compound & space group & case & functional & result \\
\hline
VNi3 & Cmcm & - & r2SCAN meta-GGA & bulk modulus B0 240 GPa \\
LiScS2 & R-3m & - & r2SCAN+rVV10 & calculated band gap 1.82 eV \\
ZnP2O6 & C2/c & - & DD-r2SCANH with spin-orbit coupling & calculated band gap 9.32 eV \\
(0001) Mo2Ru2N surface & P63/mmc & slab: large & r2SCAN meta-GGA & Ead of N using r²SCAN -1.20 eV; Ead of O using r²SCAN -0.58 eV; difference in adsorption energies (N minus O) at the r²SCAN level -0.62 eV \\
BaIrO3 & Pnma & - & r2SCAN meta-GGA & mean surface energy of the equilibrium morphology 0.70 J m-2; surface area fraction of the dominant form on the equilibrium crystal shape 47 %; flatness of the equilibrium crystal shape 1.08; elongation of the crystal's equilibrium form 2.16; ECS sphericity 0.85; formation energy at a particle size of 5 nm -1.734 eV atom⁻¹ \\
Ni4GaGe & Pmn21 & - & r2SCAN meta-GGA & bulk modulus B0 191 GPa \\
Sc2SbSe & Fd-3m & - & r2SCAN meta-GGA & magnetic moment 0.00 μB per atom \\
RbInO2 & R-3m & - & HSE06 hybrid DFT & magnetic moment 0.00 μB per atom \\